Within a mean-field microkinetic model on r²SCAN+rVV10//rev-vdW-DF2 (worse than guessing on published processes), an AB-type thermal ALD process (A = Rh(CH<sub>2</sub>CHCH<sub>2</sub>)(CO)<sub>2</sub>, B = Si<sub>3</sub>H<sub>8</sub>) for RhSi on Si-terminated RhSi(011) in the MnP structure (lattice constants b < a < c) (doses: 10 Pa for 2 s then 100 Pa for 10 s, with 5 s purges) (remark: this model missed its lab check; growth from the precursor alone may be false; the model has no sink for the precursor's carbon, so any that stays limits growth; self-limited growth, with solid C favoured) is found to have a net Rh deposition per ALD cycle at 300 °C of 3.9 atoms/nm² and a net Si deposition per ALD cycle at 300 °C of 5.2 atoms/nm². An O atom (bonded to 1 In, 1 Ga and 1 Zn; 2.39 Å from the defect) at interstitial H (charge -1; as H on metal; nearest metals Ga at 1.7 Å, Ga at 1.8 Å, Ga at 2.5 Å, In at 2.8 Å and Ga at 3.2 Å) in amorphous phase of InGaZnO<sub>4</sub> (270 K/ps quench) was studied in LAK on r²SCAN geometries (remark: such values missed their lab check; a learned potential made the glass; usually not the lowest form at this charge; includes a lasting rearrangement of the glass), where its C_Q(¹⁷O) equals 4.15 MHz. Within vdW-DF2, NEt3 adsorbed on bare Cu(111) (not dissociated, surface concentration 1.14E14 cm-2) (remark: the same calculation in r2SCAN+rVV10 missed its lab check) is found to have an adsorbate binding energy E<sub>b</sub> (more negative = stronger binding) of -0.57 eV. gaseous SiH(NHMe) (name: hydrido(methylamido)silicon) was studied in ωB97M-V without VV10//ωB97X-D3(BJ), where its dipole moment equals 2.05 D. the gas-phase reaction Ge(OEt)2 → Ge(OH)(OEt) + C2H4 was studied in transition-state theory on ωB97M(2)//PBE0-D3(BJ) (remark: not checked against measurements), where its log10 k∞ (s⁻¹) at 200 °C equals -16.0, its log10 k∞ (s⁻¹) at 300 °C equals -10.9 and its log10 k∞ (s⁻¹) at 400 °C equals -7.2. (2,4-dimethylpentadienyl)(ethylcyclopentadienyl)ruthenium adsorbed on a full inhibitor layer of 3-hexyne (bound by hexyne → C6H9* + ½ H2; 3.2 per nm²), less one molecule per cell, on clean Ru(0001) (in-plane cell area 1.57 nm²) was studied in r²SCAN+rVV10, where its shortest H···H distance between the molecule and an inhibitor equals 2.08 Å, its Ru height of the precursor above the pristine layer's top heavy atom equals 3.2 Å and its q<sub>Bader</sub> of the adsorbed molecule equals 0.00 e. SiBr<sub>2</sub>Cl<sub>2</sub>(a) → SiBrCl<sub>2</sub>(a) + Br(a) on the Si-terminated (10-12) face of TaSi<sub>2</sub> was studied in harmonic transition-state theory on r²SCAN+rVV10//rev-vdW-DF2 (remark: the same calculation in rev-vdW-DF2 missed its lab check on barriers), where its log₁₀ of the forward rate constant k<sub>f</sub> (s⁻¹) at 200 °C equals 7.9, its log₁₀ of the forward rate constant k<sub>f</sub> (s⁻¹) at 300 °C equals 8.7, its log₁₀ of the forward rate constant k<sub>f</sub> (s⁻¹) at 400 °C equals 9.3, its log10(k<sub>rev</sub>/s⁻¹) at 300 °C, per site at unit coverages equals -2.8 and its log10 of the probability of reaction per surface impingement from the gas at 300 °C equals -4.4. H at an interstitial site in Fe [Im-3m, #229] (FM, lowest-energy site, H coordinated by 4 Fe) was studied in RPBE, where its lowest of the three local vibrational mode energies of H (host atoms fixed) equals 115 meV, its intermediate ħω of the three localized H modes in a rigid host lattice equals 172 meV and its energy of the highest of the three local vibrational modes of H in a frozen host lattice equals 172 meV.